Q: What does hybrid DFT (HSE06) give for Rh4IrAl5 in P4/mmm?
A: The calculated band gap is 0.00 eV.

Q: What does PET-OMat-S (machine-learned potential) give for ordered Al0.2Sc0.6Ga0.2N in R3m?
A: The volume is 10.6 Å³/atom.

Q: What does hybrid DFT (HSE06) give for La2Ir3Ge in R-3m?
A: The volume is 18.9 Å³/atom.

Task: estimate the DFT (r2SCAN) result for CsRbK2CuAs2 in R3m.
Answer: density of states within about 0.2 eV of the Fermi level 0.473 states/eV per atom, spin polarisation near the Fermi level -90.57 % and largest spin moment on one atom 0.173 μB

Task: estimate the r²SCAN+SOC result for La3AuS6 in P-1 ((001) plane strained biaxially by -2.4%).
Answer: calculated band gap 0.98 eV

Q: What does DFT (PBEsol) give for AgCdScSe3 in Cm?
A: The electron effective mass is 0.25 m_e.

Task: estimate the r²SCAN+rVV10 result for ordered ZrS0.75Se0.5Te0.75 in P3m1 (constrained to the Mo4S3Se2Te3 lattice).
Answer: density of states within about 0.4 eV of the Fermi level 0.573 states/eV per atom

Task: estimate the SG4 result for V4NiPd in P2/m.
Answer: density of states within about 0.4 eV of the Fermi level 1.060 states/eV per atom and energy of mixing from V2Pd and V2Ni in the Fmmm structure 0.190 meV/atom